Computed values

EuHg2In in Fm-3m, #225 by DFT (r2SCAN) → ratio of absorption cross-section to particle volume for a small sphere suspended in water at wavelengths of 400 to 700 nm 22 μm²/μm³, ratio of absorption cross-section to particle volume for a small sphere suspended in water at wavelengths of 700 to 1350 nm 2.7 μm²/μm³
ZrSnSe3S in Pmn21, #31 by r2SCAN+rVV10 → ratio of absorption cross-section to particle volume for a small sphere suspended in water at wavelengths of 400 to 700 nm 9.7 μm²/μm³, ratio of absorption cross-section to particle volume for a small sphere suspended in water at wavelengths of 700 to 1350 nm 2.5 μm²/μm³
PtCd in P4/mmm, #123 by DFT (r2SCAN) → ratio of absorption cross-section to particle volume for a small sphere suspended in water at wavelengths of 400 to 700 nm 21 μm²/μm³, ratio of absorption cross-section to particle volume for a small sphere suspended in water at wavelengths of 700 to 1350 nm 6.0 μm²/μm³
Ca3Pt4Zn7 in C2/m, #12 by DFT (r2SCAN) → ratio of absorption cross-section to particle volume for a small sphere suspended in water at wavelengths of 400 to 700 nm 22 μm²/μm³, ratio of absorption cross-section to particle volume for a small sphere suspended in water at wavelengths of 700 to 1350 nm 3.6 μm²/μm³
La2Cu2Ag in Cmmm, #65 by DFT (r2SCAN) → ratio of absorption cross-section to particle volume for a small sphere suspended in water at wavelengths of 400 to 700 nm 28 μm²/μm³, ratio of absorption cross-section to particle volume for a small sphere suspended in water at wavelengths of 700 to 1350 nm 4.0 μm²/μm³
Ca3CuGa3Ge2 in P-62m, #189 by DFT (r2SCAN) → ratio of absorption cross-section to particle volume for a small sphere suspended in water at wavelengths of 400 to 700 nm 14 μm²/μm³, ratio of absorption cross-section to particle volume for a small sphere suspended in water at wavelengths of 700 to 1350 nm 4.0 μm²/μm³
PaNi2H6 in P6/mmm, #191 by DFT (r2SCAN) → ratio of absorption cross-section to particle volume for a small sphere suspended in water at wavelengths of 400 to 700 nm 18 μm²/μm³, ratio of absorption cross-section to particle volume for a small sphere suspended in water at wavelengths of 700 to 1350 nm 7.8 μm²/μm³
SnNbSe2 in P-6m2 by DFT (r2SCAN) → ratio of absorption cross-section to particle volume for a small sphere suspended in water at wavelengths of 400 to 700 nm 16 μm²/μm³, ratio of absorption cross-section to particle volume for a small sphere suspended in water at wavelengths of 700 to 1350 nm 6.4 μm²/μm³
Ti4SiP in P4/mcc, #124 by DFT (r2SCAN) → ratio of absorption cross-section to particle volume for a small sphere suspended in water at wavelengths of 400 to 700 nm 15 μm²/μm³, ratio of absorption cross-section to particle volume for a small sphere suspended in water at wavelengths of 700 to 1350 nm 4.7 μm²/μm³
Au5Zn2In in Cmmm, #65 by DFT (r2SCAN) → ratio of absorption cross-section to particle volume for a small sphere suspended in water at wavelengths of 400 to 700 nm 16 μm²/μm³, ratio of absorption cross-section to particle volume for a small sphere suspended in water at wavelengths of 700 to 1350 nm 2.7 μm²/μm³
BaIrAl4 in Pmma, #51 by DFT (r2SCAN) → ratio of absorption cross-section to particle volume for a small sphere suspended in water at wavelengths of 400 to 700 nm 15 μm²/μm³, ratio of absorption cross-section to particle volume for a small sphere suspended in water at wavelengths of 700 to 1350 nm 5.9 μm²/μm³
Mg6Ag10In in P-31m, #162 by DFT (r2SCAN) → ratio of absorption cross-section to particle volume for a small sphere suspended in water at wavelengths of 400 to 700 nm 15 μm²/μm³, ratio of absorption cross-section to particle volume for a small sphere suspended in water at wavelengths of 700 to 1350 nm 2.1 μm²/μm³
Ta5CrMn4 in P4/mmm, #123 by DFT (r2SCAN) → ratio of absorption cross-section to particle volume for a small sphere suspended in water at wavelengths of 400 to 700 nm 7.2 μm²/μm³, ratio of absorption cross-section to particle volume for a small sphere suspended in water at wavelengths of 700 to 1350 nm 3.2 μm²/μm³
YCuZn3 in Cmcm, #63 by DFT (r2SCAN) → ratio of absorption cross-section to particle volume for a small sphere suspended in water at wavelengths of 400 to 700 nm 31 μm²/μm³, ratio of absorption cross-section to particle volume for a small sphere suspended in water at wavelengths of 700 to 1350 nm 2.3 μm²/μm³
ScIr2Ga in P4/mmm, #123 by DFT (r2SCAN) → ratio of absorption cross-section to particle volume for a small sphere suspended in water at wavelengths of 400 to 700 nm 12 μm²/μm³, ratio of absorption cross-section to particle volume for a small sphere suspended in water at wavelengths of 700 to 1350 nm 4.8 μm²/μm³
Sc5RuAl2 in Pbam, #55 by DFT (r2SCAN) → ratio of absorption cross-section to particle volume for a small sphere suspended in water at wavelengths of 400 to 700 nm 16 μm²/μm³, ratio of absorption cross-section to particle volume for a small sphere suspended in water at wavelengths of 700 to 1350 nm 5.1 μm²/μm³
RhIrIn2 in P4/mmm, #123 by DFT (r2SCAN) → ratio of absorption cross-section to particle volume for a small sphere suspended in water at wavelengths of 400 to 700 nm 17 μm²/μm³, ratio of absorption cross-section to particle volume for a small sphere suspended in water at wavelengths of 700 to 1350 nm 6.8 μm²/μm³
CaYIr in C2/m by DFT (r2SCAN) → ratio of absorption cross-section to particle volume for a small sphere suspended in water at wavelengths of 400 to 700 nm 18 μm²/μm³, ratio of absorption cross-section to particle volume for a small sphere suspended in water at wavelengths of 700 to 1350 nm 6.1 μm²/μm³
CaCuGa in Imm2, #44 by DFT (r2SCAN) → ratio of absorption cross-section to particle volume for a small sphere suspended in water at wavelengths of 400 to 700 nm 21 μm²/μm³, ratio of absorption cross-section to particle volume for a small sphere suspended in water at wavelengths of 700 to 1350 nm 4.3 μm²/μm³
BaAl3Ge in I4mm by DFT (r2SCAN) → ratio of absorption cross-section to particle volume for a small sphere suspended in water at wavelengths of 400 to 700 nm 11 μm²/μm³, ratio of absorption cross-section to particle volume for a small sphere suspended in water at wavelengths of 700 to 1350 nm 4.4 μm²/μm³
AuNb2Te4 in P3m1, #156 by r2SCAN+rVV10 → ratio of absorption cross-section to particle volume for a small sphere suspended in water at wavelengths of 400 to 700 nm 8.9 μm²/μm³, ratio of absorption cross-section to particle volume for a small sphere suspended in water at wavelengths of 700 to 1350 nm 2.3 μm²/μm³
CrB-type SrGe in Cmcm, #63 by DFT (r2SCAN) → ratio of absorption cross-section to particle volume for a small sphere suspended in water at wavelengths of 400 to 700 nm 9.1 μm²/μm³, ratio of absorption cross-section to particle volume for a small sphere suspended in water at wavelengths of 700 to 1350 nm 7.2 μm²/μm³
La8Mg in I4/mmm, #139 by DFT (r2SCAN) → ratio of absorption cross-section to particle volume for a small sphere suspended in water at wavelengths of 400 to 700 nm 15 μm²/μm³, ratio of absorption cross-section to particle volume for a small sphere suspended in water at wavelengths of 700 to 1350 nm 3.1 μm²/μm³
CuAmOS in P4/nmm, #129 by DFT (r2SCAN) → ratio of absorption cross-section to particle volume for a small sphere suspended in water at wavelengths of 400 to 700 nm 3.3 μm²/μm³, ratio of absorption cross-section to particle volume for a small sphere suspended in water at wavelengths of 700 to 1350 nm 4.2 μm²/μm³
Y2Cu3Ga6 in P-62m by DFT (r2SCAN) → ratio of absorption cross-section to particle volume for a small sphere suspended in water at wavelengths of 400 to 700 nm 12 μm²/μm³, ratio of absorption cross-section to particle volume for a small sphere suspended in water at wavelengths of 700 to 1350 nm 5.9 μm²/μm³
ScBeB4 in Pbam by DFT (r2SCAN) → ratio of absorption cross-section to particle volume for a small sphere suspended in water at wavelengths of 400 to 700 nm 18 μm²/μm³, ratio of absorption cross-section to particle volume for a small sphere suspended in water at wavelengths of 700 to 1350 nm 5.7 μm²/μm³
V2FePt in P4/mmm by DFT (r2SCAN) → ratio of absorption cross-section to particle volume for a small sphere suspended in water at wavelengths of 400 to 700 nm 8.7 μm²/μm³, ratio of absorption cross-section to particle volume for a small sphere suspended in water at wavelengths of 700 to 1350 nm 3.5 μm²/μm³
Mg3In7 in C2/m, #12 by DFT (r2SCAN) → ratio of absorption cross-section to particle volume for a small sphere suspended in water at wavelengths of 400 to 700 nm 3.8 μm²/μm³, ratio of absorption cross-section to particle volume for a small sphere suspended in water at wavelengths of 700 to 1350 nm 1.0 μm²/μm³
La3ZnAl3Ge2 in P-62m, #189 by DFT (r2SCAN) → ratio of absorption cross-section to particle volume for a small sphere suspended in water at wavelengths of 400 to 700 nm 11 μm²/μm³, ratio of absorption cross-section to particle volume for a small sphere suspended in water at wavelengths of 700 to 1350 nm 3.2 μm²/μm³
Mo6GaGe in Pm-3, #200 by DFT (r2SCAN) → ratio of absorption cross-section to particle volume for a small sphere suspended in water at wavelengths of 400 to 700 nm 8.5 μm²/μm³, ratio of absorption cross-section to particle volume for a small sphere suspended in water at wavelengths of 700 to 1350 nm 3.7 μm²/μm³
RhPd5Sn2 in Pbam, #55 by DFT (r2SCAN) → ratio of absorption cross-section to particle volume for a small sphere suspended in water at wavelengths of 400 to 700 nm 13 μm²/μm³, ratio of absorption cross-section to particle volume for a small sphere suspended in water at wavelengths of 700 to 1350 nm 2.7 μm²/μm³
Sn4AsTe2S in P2/m by r2SCAN+rVV10 → ratio of absorption cross-section to particle volume for a small sphere suspended in water at wavelengths of 400 to 700 nm 8.6 μm²/μm³, ratio of absorption cross-section to particle volume for a small sphere suspended in water at wavelengths of 700 to 1350 nm 2.0 μm²/μm³